Simulation summary

crystal, space group, case, method, result, observed
B2 CoAl, Pm-3m, "Ru substituting for Co, 6.25% Ru", DFT (PBE), a 2.864 Å; mean dopant–neighbour distance over the 8 closest atoms 2.506 Å; volumetric strain based on volume per atom 1.255 %, -
GeSb2Te4, R3m, "I substituting for Te (next to 3 Sb), 1 in 16", DFT (r2SCAN), a 4.288 Å; length of lattice vector c 43.29 Å; mean dopant–neighbour distance over the 3 closest atoms 3.226 Å; volumetric strain based on volume per atom 1.478 %, -
MgZn5O6, "Cm, monoclinic", -, DFT (PBE), a 17.06 Å; b lattice parameter 3.294 Å; length of lattice vector c 5.281 Å; interaxial angle β in the conventional cell 90.00 °, -
Ga6AsN5, "P31m, trigonal", "Pb_Ga (site 2 of 3), on 1 of 18 sublattice sites", DFT (PBE), a 5.867 Å; length of lattice vector c 5.541 Å; mean dopant–neighbour distance over the 4 closest atoms 2.337 Å; volumetric strain based on volume per atom 3.276 %, -
In4TeSeS2, -, sheet, DFT (PBE), a 4.083 Å; b lattice parameter 7.029 Å; height difference Δz between the highest and lowest atoms 5.651 Å, -
SnPS3, "R-3, rhombohedral", -, r2SCAN+rVV10, a 6.583 Å; length of lattice vector c 19.17 Å; mass per unit volume 3.405 g/cc; avg. NN distance r_NN 2.205 Å; average spacing between neighboring layers 6.389 Å, "SnPS3 (monoclinic, second modification): density = 3.56 g/cm³"
HgTe, -, "(110) slab, roughly 14 angstroms thick", DFT (PBE), a 4.707 Å; b lattice parameter 6.657 Å; avg. NN distance r_NN 2.827 Å; height difference Δz between the highest and lowest atoms 12.27 Å, -
ordered Sn0.375Ge0.625, "P3m1, trigonal", "In_Sn (site 2 of 6), with 5.56% indium", DFT (PBE), a 4.299 Å; length of lattice vector c 28.32 Å; mean dopant–neighbour distance over the 4 closest atoms 2.641 Å; volumetric strain based on volume per atom -0.181 %, -